Task: estimate the BEEF-vdW on rev-vdW-DF2 geometries result for an ordered monolayer of the sulfonic acid C12H26O3S (R-SO3H → RSO3* + H*, R = dodecyl, H* on a surface anion) on bare monoclinic ZrO2(-111) (2.25 molecules per nm², 1 per cell) (remark: this kind of calculation missed its lab check; such changes were mostly too negative).
Answer: Φ_coated − Φ_uncoated (step in E_vac at zero band bending) -0.99 eV

Q: What does RPBE//rev-vdW-DF2 give for N2H4* + Cl* → NH2NH* + HCl* on the N-terminated ε-TaN(10-11) surface (remark: probably too high; only an estimate, as no saddle converged; a reactant or product has no intact minimum)?
A: The reaction barrier referenced to the separately adsorbed reactants is 1.73 eV.

Task: estimate the ωB97M-V//ωB97X-D3(BJ) result for the dissociation of S(O)H into SH and O in the gas phase (remark: not checked against measurements).
Answer: bond strength (BDE, 0 K) 4.23 eV

Task: estimate the r2SCAN ΔSCF on r2SCAN+rVV10 geometries result for a C atom (bonded to H, 2 C and Hf; one of 5 alike) of intact adsorbed HfCp(NMe2)3 on bare amorphous InGaZnO4 (coverage 0.86 per nm²) (remark: its lab check passed, but had no case like this; one small patch, and a learned potential made the glass).
Answer: C 1s core-electron binding energy (CEBE) from the adsorbate-free substrate's vacuum level on a scale anchored to one measured line 290.79 eV